{"formula": "2H-tungsten(IV) selenide", "sg": "P6_3/mmc, no. 194", "case": "Ce_W defect", "xc": "r2SCAN+rVV10", "Q_Bader(Ce), q = -1 [e]": 1.52, "Q_Bader(Ce), q = -2 [e]": 1.49}
{"formula": "rutile GeO2", "sg": "P42/mnm", "case": "Ce on Ge's site", "xc": "r²SCAN", "Q_Bader(Ce), q = 0 [e]": 2.43}
{"formula": "polar orthorhombic hafnium dioxide", "sg": "Pca2_1, no. 29", "case": "Ce_Hf defect", "xc": "r²SCAN", "Q_Bader(Ce), q = 0 [e]": 2.41, "Q_Bader(Ce), q = -1 [e]": 2.13, "Q_Bader(Ce), q = -2 [e]": 2.03}
{"formula": "α-trisilicon tetranitride", "case": "Ce_Si defect, Wyckoff position 6c, coordinated by 4 N at an average distance of 1.74 Å", "xc": "r²SCAN", "Q_Bader(Ce), q = +1 [e]": 2.15, "Q_Bader(Ce), q = 0 [e]": 2.13, "Q_Bader(Ce), q = -1 [e]": 1.93, "Q_Bader(Ce), q = -2 [e]": 1.56}